DFT results

compound & system & method & remark & result \\
\hline
amorphous In-Zn oxide (In:Zn = 1:3) & Zn atom (bonded to 4 O; 2.48 Å from the defect) at interstitial H (charge +1; as a hydroxyl; nearest metals Zn at 2.4 Å, In at 2.5 Å, Zn at 2.5 Å, In at 2.6 Å and Zn at 3.0 Å) & r²SCAN & such values missed their lab check; a learned potential made the glass & ⁶⁷Zn quadrupole coupling C_Q (eQV_zz/h) 17.9 MHz; EFG tensor asymmetry 0.50 \\
amorphous 2:1:3 indium-gallium-zinc oxide & Zn atom (bonded to 4 O; 2.57 Å from the defect) at interstitial H (charge +1; as a hydroxyl; nearest metals Zn at 2.5 Å, Zn at 2.5 Å, Zn at 2.6 Å, In at 2.7 Å and In at 3.2 Å) & HSE06 on r2SCAN geometries & such values missed their lab check; a learned potential made the glass; includes a lasting rearrangement of the glass; the sign means little, as η is near 1 & ⁶⁷Zn quadrupole coupling C_Q (eQV_zz/h) -23.7 MHz \\
amorphous In-Zn oxide (In:Zn = 2:1) & Zn atom (bonded to 4 O at 1.88 to 1.99 Å), defect-free, quenched sample 7 & r²SCAN & such values missed their lab check; a learned potential made the glass & ⁶⁷Zn quadrupole coupling C_Q (eQV_zz/h) -21.6 MHz; EFG tensor asymmetry 0.72 \\
amorphous In-Zn oxide (In:Zn = 1:5) & Zn atom (bonded to 4 O; 3.60 Å from the defect) at an O vacancy holding two H (charge 0; as two H on metals; the missing O was bonded to 2 In and 2 Zn; nearest metals Zn at 1.9 Å, In at 2.2 Å, In at 2.5 Å, Zn at 2.7 Å and Zn at 3.6 Å) & LAK on r2SCAN geometries & such values missed their lab check; a learned potential made the glass & ⁶⁷Zn quadrupole coupling C_Q (eQV_zz/h) 13.7 MHz \\
amorphous Ga-Zn oxide (Ga:Zn = 1:2) & Zn atom (bonded to 4 O; 3.87 Å from the defect) at an O vacancy (charge +2; the missing O was bonded to 4 Zn; nearest metals Zn at 2.4 Å, Zn at 2.5 Å, Zn at 2.7 Å, Zn at 2.8 Å and Zn at 3.2 Å) & r²SCAN & such values missed their lab check; a learned potential made the glass & ⁶⁷Zn quadrupole coupling C_Q (eQV_zz/h) 31.5 MHz; EFG tensor asymmetry 0.60 \\
amorphous ternary oxide containing indium and zinc in a mole ratio of 1 to 2 & Zn atom (bonded to 4 O; 3.86 Å from the defect) at an O vacancy holding one H (charge -1; as H on metal; the missing O was bonded to 4 Zn; nearest metals Zn at 1.8 Å, Zn at 1.8 Å, Zn at 2.0 Å, Zn at 2.1 Å and Zn at 2.9 Å) & HSE06 on r2SCAN geometries & such values missed their lab check; a learned potential made the glass; it may ionize in a larger cell; metals trap two of the electrons, and in HSE06 such forms are almost never as stable as charge +1 & ⁶⁷Zn quadrupole coupling C_Q (eQV_zz/h) 19.8 MHz \\
amorphous 1:1:2 indium-gallium-zinc oxide & Zn atom (bonded to 4 O at 1.92 to 2.00 Å), defect-free, melt-quenched sample 8 & r²SCAN & such values missed their lab check; a learned potential made the glass; the sign means little, as η is near 1 & ⁶⁷Zn quadrupole coupling C_Q (eQV_zz/h) 14.0 MHz; EFG tensor asymmetry 0.91 \\
amorphous ternary oxide containing gallium and zinc in a mole ratio of 2 to 1 & Zn atom (bonded to 4 O; 3.81 Å from the defect) (the higher in coupling of 2 such) at an O vacancy (charge 0; the missing O was bonded to 2 Ga and 1 Zn; nearest metals Ga at 1.4 Å, Ga at 1.7 Å, Zn at 2.1 Å, Ga at 3.5 Å and Ga at 3.8 Å) & r²SCAN & such values missed their lab check; a learned potential made the glass & ⁶⁷Zn quadrupole coupling C_Q (eQV_zz/h) 46.5 MHz; EFG tensor asymmetry 0.30 \\
amorphous ternary oxide containing indium and zinc in a mole ratio of 1 to 1 & Zn atom (bonded to 4 O at 1.98 to 2.03 Å), defect-free, melt-quenched sample 5 & r²SCAN & such values missed their lab check; a learned potential made the glass & ⁶⁷Zn quadrupole coupling C_Q (eQV_zz/h) 19.0 MHz; EFG tensor asymmetry 0.14 \\
amorphous In-Ga-Zn oxide (In:Ga:Zn = 1:2:1) & Zn atom (bonded to 4 O; 3.46 Å from the defect) at an O vacancy holding one H (charge +1; as H on metal; the missing O was bonded to 1 In, 1 Ga and 1 Zn; nearest metals Ga at 1.8 Å, Zn at 2.3 Å, In at 2.6 Å, Ga at 3.2 Å and Zn at 3.3 Å) & r²SCAN & such values missed their lab check; a learned potential made the glass; the sign means little, as η is near 1 & ⁶⁷Zn quadrupole coupling C_Q (eQV_zz/h) -19.4 MHz; EFG tensor asymmetry 0.91 \\
amorphous ternary oxide containing gallium and zinc in a mole ratio of 1 to 1 & Zn atom (bonded to 4 O at 1.91 to 2.08 Å) (the higher in coupling of 2 such), defect-free, melt-quenched sample 8 & r²SCAN & such values missed their lab check; a learned potential made the glass & ⁶⁷Zn quadrupole coupling C_Q (eQV_zz/h) 24.6 MHz; EFG tensor asymmetry 0.71 \\
amorphous 1:1:4 indium-gallium-zinc oxide & Zn atom (bonded to 5 O at 1.96 to 2.27 Å), defect-free, melt-quenched sample 5 & r²SCAN & such values missed their lab check; a learned potential made the glass & ⁶⁷Zn quadrupole coupling C_Q (eQV_zz/h) -16.8 MHz; EFG tensor asymmetry 0.47 \\
amorphous 2:3:1 indium-gallium-zinc oxide & Zn atom (bonded to 4 O; 3.42 Å from the defect) at an O vacancy with one H 2.5 Å away (charge -1; as H on metal; the missing O was bonded to 2 Ga and 1 Zn; the metals nearest to the vacant site are Ga at 1.4 Å, Zn at 1.6 Å, Ga at 2.9 Å, Ga at 3.4 Å and Zn at 3.4 Å) & HSE06 on r2SCAN geometries & such values missed their lab check; a learned potential made the glass; metals trap two of the electrons, and in HSE06 such forms are almost never as stable as charge +1 & ⁶⁷Zn quadrupole coupling C_Q (eQV_zz/h) 17.1 MHz \\
amorphous In-Ga-Zn oxide (In:Ga:Zn = 1:3:6) & Zn atom (bonded to 4 O; 3.18 Å from the defect) at interstitial H (charge -1; as a hydroxyl; nearest metals Zn at 2.5 Å, Ga at 2.5 Å, Zn at 2.5 Å, Ga at 2.7 Å and Zn at 3.0 Å) & r²SCAN & such values missed their lab check; a learned potential made the glass; metals trap two of the electrons, and in HSE06 such forms are almost never as stable as charge +1; includes a lasting rearrangement of the glass & ⁶⁷Zn quadrupole coupling C_Q (eQV_zz/h) 34.5 MHz; EFG tensor asymmetry 0.32 \\
amorphous 1:4:1 indium-gallium-zinc oxide & Zn atom (bonded to 4 O; to 5 O without the defect; 2.21 Å from the defect) at an O vacancy (charge 0; the missing O was bonded to 2 Ga and 1 Zn; nearest metals Ga at 1.5 Å, Ga at 1.6 Å, Zn at 2.2 Å, Zn at 3.6 Å and Zn at 3.6 Å) & HSE06 on r2SCAN geometries & such values missed their lab check; a learned potential made the glass & ⁶⁷Zn quadrupole coupling C_Q (eQV_zz/h) 21.4 MHz \\
amorphous 2:1:2 indium-gallium-zinc oxide & Zn atom (bonded to 4 O at 1.94 to 2.08 Å), defect-free, melt-quenched sample 7 & r²SCAN & such values missed their lab check; a learned potential made the glass & ⁶⁷Zn quadrupole coupling C_Q (eQV_zz/h) -25.2 MHz; EFG tensor asymmetry 0.85 \\
amorphous 3:1:2 indium-gallium-zinc oxide & Zn atom (bonded to 4 O and 1 H; to 4 O without the defect; 1.70 Å from the defect) at an O vacancy holding two H (charge 0; as two H on metals; the missing O was bonded to 2 In, 1 Ga and 1 Zn; nearest metals In at 2.0 Å, In at 2.2 Å, Ga at 2.3 Å, Zn at 2.8 Å and Ga at 3.3 Å) & r²SCAN & such values missed their lab check; a learned potential made the glass; includes a lasting rearrangement of the glass & ⁶⁷Zn quadrupole coupling C_Q (eQV_zz/h) -13.3 MHz; EFG tensor asymmetry 0.47 \\
amorphous 5:1:3 indium-gallium-zinc oxide & Zn atom (bonded to 4 O; 3.21 Å from the defect) at an O vacancy holding one H (charge -1; as H on metal; the missing O was bonded to 2 In, 1 Ga and 1 Zn; nearest metals Ga at 1.8 Å, In at 2.1 Å, In at 2.2 Å, Zn at 2.2 Å and In at 3.5 Å) & HSE06 on r2SCAN geometries & such values missed their lab check; a learned potential made the glass; it may ionize in a larger cell; metals trap two of the electrons, and in HSE06 such forms are almost never as stable as charge +1; the sign means little, as η is near 1 & ⁶⁷Zn quadrupole coupling C_Q (eQV_zz/h) -20.2 MHz \\
InGaZnO₄ (amorphous, quench rate = 3 K/ps) & Zn atom (bonded to 4 O; 3.89 Å from the defect) at interstitial H (charge +1; as a hydroxyl; nearest metals Ga at 2.5 Å, In at 2.7 Å, Ga at 2.9 Å, In at 3.1 Å and Zn at 3.1 Å) & HSE06 on r2SCAN geometries & such values missed their lab check; a learned potential made the glass & ⁶⁷Zn quadrupole coupling C_Q (eQV_zz/h) 13.7 MHz \\
amorphous ternary oxide containing gallium and zinc in a mole ratio of 1 to 5 & Zn atom (bonded to 4 O at 1.93 to 2.01 Å), defect-free, melt-quenched sample 7 & r²SCAN & such values missed their lab check; a learned potential made the glass & ⁶⁷Zn quadrupole coupling C_Q (eQV_zz/h) 27.3 MHz; EFG tensor asymmetry 0.21 \\
amorphous 1:3:2 indium-gallium-zinc oxide & Zn atom (bonded to 4 O; 2.23 Å from the defect) at an O vacancy (charge +2; the missing O was bonded to 2 In, 1 Ga and 1 Zn; nearest metals Zn at 2.2 Å, In at 2.3 Å, In at 2.3 Å, Ga at 2.9 Å and Ga at 3.2 Å) & r²SCAN & such values missed their lab check; a learned potential made the glass & ⁶⁷Zn quadrupole coupling C_Q (eQV_zz/h) -21.6 MHz; EFG tensor asymmetry 0.28 \\
amorphous In-Ga-Zn oxide (In:Ga:Zn = 5:1:6) & Zn atom (bonded to 4 O; 3.32 Å from the defect) (the lower in coupling of 2 such) at an O vacancy holding one H (charge -1; as H on metal; the missing O was bonded to 2 In and 1 Ga; nearest metals Ga at 1.6 Å, In at 1.7 Å, In at 2.4 Å, Zn at 3.3 Å and Zn at 3.7 Å) & LAK on r2SCAN geometries & such values missed their lab check; a learned potential made the glass; it may ionize in a larger cell; metals trap two of the electrons, and in HSE06 such forms are almost never as stable as charge +1 & ⁶⁷Zn quadrupole coupling C_Q (eQV_zz/h) 23.6 MHz \\